DFT results

With r²SCAN, we obtain for a neutral Zr vacancy in RhZr2Te6 (R-3m) a change in net spin moment caused by a single vacancy of 0.00 μB.